| formula | symmetry | method | result |
|---|---|---|---|
| cubic TiNbCo<sub>4</sub> | #216 | r²SCAN | magnetization 0.82 T; Fermi-level spin polarization 45 % |
| AgPdSe4Sn | Imma | r²SCAN | Re(ε) at 633 nm 4.3; imaginary part of the relative permittivity at 633 nm 9.7 |
| orthorhombic BaErCuS<sub>3</sub> | #63 | r²SCAN | elastic constant C<sub>11</sub> 130 GPa; elastic constant C<sub>12</sub> 39.6 GPa; elastic constant C<sub>13</sub> 24.5 GPa; elastic constant C<sub>22</sub> 92.0 GPa; elastic constant C<sub>23</sub> 34.6 GPa; elastic constant C<sub>33</sub> 130 GPa |
| orthorhombic LaAuSe<sub>2</sub> | #57 | HSE | theoretical minimum direct energy gap 1.97 eV; theoretical energy gap including spin-orbit interaction 1.77 eV; theoretical lowest direct energy gap with spin–orbit effects 1.93 eV |
| cubic Ra<sub>2</sub>PuSnO<sub>6</sub> | #225 | r2SCAN+U | theoretical minimum direct energy gap 1.84 eV; theoretical energy gap including spin-orbit interaction 1.44 eV |
| monoclinic Sc<sub>5</sub>Rh<sub>2</sub> | #15 | r²SCAN | D(E<sub>F</sub>) 1.02 per eV per atom |
| orthorhombic La<sub>12</sub>Ni<sub>6</sub>O<sub>25</sub> | #21 | r2SCAN+U | La 5d contribution to N(E<sub>F</sub>) in states per eV per La atom 0.003; La 4f contribution to N(E<sub>F</sub>) in states per eV per La atom 0.002; Ni 3d contribution to N(E<sub>F</sub>) in states per eV per Ni atom 0.13; O 2p contribution to N(E<sub>F</sub>) in states per eV per O atom 0.063 |
| Na2ScPuO6 | R-3 | r2SCAN shifted to the HSE06 gap | threshold energy for direct absorption of 1 per micrometer 3.16 eV; theoretical absorption onset relative to the band gap 0.08 eV; threshold energy for direct absorption of 10 per micrometer 3.23 eV; direct contribution to the absorption coefficient at 589 nm 0.00 per μm; ideal solar cell efficiency for a 0.5 μm thick absorber with direct absorption only 2.9 % |
| C10H22Cl6Ga2Se2 | P-1 | r2SCAN+rVV10 | closest C–H contact distance 1.09 Å; closest C–Se contact distance 1.98 Å; closest Ga–Cl contact distance 2.16 Å |
| orthorhombic SrCuGe<sub>2</sub> | #63 | r²SCAN | ħω_p (intraband, unscreened) 4.75 eV; smallest principal Drude plasma energy ħω_p 2.78 eV; lowest plasmon frequency 13.32 eV; solar absorptance at zero transmittance 44 %; luminous transmittance T<sub>lum</sub> for a 10 nm thin film 38 %; width of the energy range where the principal components of Re ε differ in sign 0.00 eV |
| orthorhombic AmZrF<sub>6</sub> | #67 | r2SCAN shifted to the HSE06 gap | refractive index n<sub>a</sub> at 589 nm 2.15; index of refraction along b at a wavelength of 589 nm 2.16; n (E ∥ c, λ = 589 nm) 2.25 |
| tetragonal PrBi<sub>2</sub>O<sub>4</sub>I | #123 | r²SCAN | electron effective mass for density of states calculations 0.27 m0; electron effective density of states (Nc) at 300 K 3.5e+18 cm^-3; gap to the next-higher conduction band 1.63 eV; m<sub>h</sub>* 0.87 m0; hole density-of-states effective mass 3.3 m0; valence band effective density of states N<sub>v</sub> at 300 K 1.5e+20 cm^-3 |